DFT results

LDA predicts that RhLiTe2 (#164) has an average DOS within approximately ±0.2 eV of the Fermi level of 0.289 states/eV per atom and a mean carrier speed at the Fermi energy of 3.375 10⁵ m/s.

TM gives HfTiVN3 (Imm2) an average DOS within approximately ±0.2 eV of the Fermi level of 0.522 states/eV per atom.

LDA+SOC gives SnSi4C (#44) an average DOS within approximately ±0.2 eV of the Fermi level of 0.174 states/eV per atom.

GGA-PBEsol gives K2Rb3CsAs2 (#156) an average DOS within approximately ±0.2 eV of the Fermi level of 0.507 states/eV per atom, a Hill-averaged shear modulus GH of 6.26 GPa, an E_VRH of 16.14 GPa, an elastic modulus C11 of 22.13 GPa, an elastic modulus C12 of 10.65 GPa and an elastic modulus C13 of 6.07 GPa.

HSE predicts that Hf4P (Pm-3m) has an average DOS within approximately ±0.2 eV of the Fermi level of 0.622 states/eV per atom, a Hill-averaged shear modulus GH of 72.19 GPa, an E_VRH of 182.0 GPa, an elastic modulus C11 of 276.4 GPa, an elastic modulus C12 of 52.01 GPa and an elastic modulus C44 of 53.34 GPa.

SG4 predicts that AlNiSc (#194) has an average DOS within approximately ±0.2 eV of the Fermi level of 0.560 states/eV per atom.

TASK gives In2B3P5 (#44) an average DOS within approximately ±0.2 eV of the Fermi level of 0.057 states/eV per atom.

rev-vdW-DF2 predicts that PdHf2Sb3 (#115) has an average DOS within approximately ±0.2 eV of the Fermi level of 0.541 states/eV per atom.

rVV10+U gives Gd4P3Sb (#65) an average DOS within approximately ±0.2 eV of the Fermi level of 0.129 states/eV per atom, a spin polarisation near the Fermi level of 13.18 % and a largest local spin magnetic moment μ_spin of 6.866 μ_B.

GGA-PBEsol predicts that TaSi2C3 (#156) has an average DOS within approximately ±0.2 eV of the Fermi level of 0.406 states/eV per atom, a Hill-averaged shear modulus GH of 99.87 GPa, an E_VRH of 259.2 GPa, an elastic modulus C11 of 414.2 GPa, an elastic modulus C12 of 124.1 GPa and an elastic modulus C13 of 102.2 GPa.

MS-PBEl gives WHfGe2Si2 (#99) an average DOS within approximately ±0.2 eV of the Fermi level of 0.274 states/eV per atom.

HSE predicts that Cu3YSb2 (#164) has an average DOS within approximately ±0.2 eV of the Fermi level of 0.069 states/eV per atom.

HISS gives RuNb2Ti2 (#166) an average DOS within approximately ±0.2 eV of the Fermi level of 0.721 states/eV per atom.

LAK predicts that ZrSc2N3 (#71) (-0.5% uniaxial strain along [010]) has an average DOS within approximately ±0.2 eV of the Fermi level of 0.185 states/eV per atom.

r²SCAN gives SrCo2Sn2 (I4/mmm) an average DOS within approximately ±0.2 eV of the Fermi level of 0.580 states/eV per atom.

PBEsol+SOC predicts that TlPd5 (#65) has an average DOS within approximately ±0.2 eV of the Fermi level of 0.988 states/eV per atom.

HSE predicts that RuIrGa2 (Fm-3m) has an average DOS within approximately ±0.2 eV of the Fermi level of 0.190 states/eV per atom.

r2SCAN+D3(BJ) predicts that TiZrSe4 (#10) (-1% uniaxial strain along [010]) has an average DOS within approximately ±0.2 eV of the Fermi level of 0.093 states/eV per atom, a strain energy of 0.868 meV atom⁻¹ and an axial stress under uniaxial loading (tensile positive) of -1.119 GPa.

HSE gives Al3Ti4 (#139) (on the lattice of V4Al3) an average DOS within approximately ±0.2 eV of the Fermi level of 0.667 states/eV per atom.

r2SCAN+D3(BJ) predicts that AlZnSc2 (#123) has an average DOS within approximately ±0.2 eV of the Fermi level of 0.555 states/eV per atom and a mean carrier speed at the Fermi energy of 3.866 10⁵ m/s.

BEEF-vdW gives CoCrNb (#74) (at 3 GPa) an average DOS within approximately ±0.2 eV of the Fermi level of 1.428 states/eV per atom.

HSE predicts that SrGa5 (P6/mmm) has an average DOS within approximately ±0.2 eV of the Fermi level of 0.404 states/eV per atom.

r²SCAN gives Fe2Sr2OS2Cl2 (#139) an average DOS within approximately ±0.2 eV of the Fermi level of 0.327 states/eV per atom, a spin polarisation near the Fermi level of -99.70 % and a largest local spin magnetic moment μ_spin of 3.504 μ_B.

r2SCAN-L predicts that Ta2CO (#123) has an average DOS within approximately ±0.2 eV of the Fermi level of 0.496 states/eV per atom and a mean carrier speed at the Fermi energy of 6.100 10⁵ m/s.

LDA gives Pt5W (#189) (at 1.5 GPa) an average DOS within approximately ±0.2 eV of the Fermi level of 1.050 states/eV per atom.

r²SCAN gives Ag3SbTe4 (I-42m) an average DOS within approximately ±0.2 eV of the Fermi level of 0.146 states/eV per atom.

r2SCAN+SOC gives Hf2Ge (#140) (-1% uniaxial strain along [110]) an average DOS within approximately ±0.2 eV of the Fermi level of 0.336 states/eV per atom, a strain energy of 1.363 meV atom⁻¹ and an axial stress under uniaxial loading (tensile positive) of -2.305 GPa.

PBEsol+SOC gives GaCo3Mg2 (#166) (-1% biaxial strain in the (0001) plane) an average DOS within approximately ±0.2 eV of the Fermi level of 0.848 states/eV per atom, a largest local spin magnetic moment μ_spin of 1.307 μ_B and a largest magnitude of the atomic orbital moment μL of 0.084 μ_B.

AM05+U+SOC predicts that Ni3Eu (#166) has an average DOS within approximately ±0.2 eV of the Fermi level of 1.175 states/eV per atom, a largest local spin magnetic moment μ_spin of 6.715 μ_B and a largest magnitude of the atomic orbital moment μL of 0.064 μ_B.

AM05 predicts that ZnCs3F6 (#2) has an average DOS within approximately ±0.2 eV of the Fermi level of 0.707 states/eV per atom.

HSE predicts that Mo2Hf2C3 (#139) has an average DOS within approximately ±0.2 eV of the Fermi level of 0.362 states/eV per atom.

BEEF-vdW predicts that Ga3AlN3Sb (Cm) (-2.4% biaxial strain in the (001) plane) has an average DOS within approximately ±0.2 eV of the Fermi level of 0.065 states/eV per atom, a strain energy of 8.919 meV atom⁻¹ and a half-trace of the in-plane stress tensor (compression negative) of -3.959 GPa.